AlGa3As4 (aluminum gallium arsenide) [Cm] by PET-OMAD-S (machine-learned potential) -> ΔHf -0.3 eV atom⁻¹
Hg3Cd5S7Se [R3m] by DFT-PBE -> calculated energy band gap 0.0 eV
VSeTe [P3m1] by PBE+D3(BJ) -> mass density 6.669 g/cc, nearest-neighbor distance averaged over all atoms 2.566 angstrom, cell length a 3.425 angstrom, c 25.25 angstrom, ⟨d⟩ from the V site to its 6 NNs 2.584 angstrom
Cu [Fm-3m] by PET-MAD-S 1.6 (machine-learned potential) -> compression modulus 132 GPa; vs experiment: bulk modulus = 137 GPa (300 K)
tetragonal WSi2 [I4/mmm] by DFT-PBE -> mass density 9.713 g/cc, nearest-neighbor distance averaged over all atoms 2.612 angstrom, cell length a 3.230 angstrom, c 7.868 angstrom, ⟨d⟩ from the W site to its 10 NNs 2.629 angstrom; vs experiment: density = 9.88 g/cm³ (tetragonal MoSi2 type), a = 3.212, c = 7.835 Å (MoSi2 type)
AlIn2N3 (aluminum indium nitride) [P-6m2] by DFT (LDA) (remark: doubtful: it includes the strain energy of another functional's geometry) -> ΔHf -0.1 eV atom⁻¹
In3Te4 (indium telluride) [R-3m], +1.6% biaxial strain in the (0001) plane by PBE+D3(BJ) -> cell length a 4.354 angstrom, c 39.17 angstrom, mass density 6.624 g/cc, nearest-neighbor distance averaged over all atoms 2.968 angstrom, shortest In–neighbor distance in the first coordination shell 2.905 angstrom, largest In–ligand distance in the first coordination shell 3.206 angstrom; vs experiment: unstrained In3Te4 (hR7, R-3m): a = 4.27, c = 40.9 Å
Zr4Co4BiSb3 (zirconium cobalt bismuth antimonide) [P-43m] by DFT-PBE -> calculated lowest direct bandgap 1.168 eV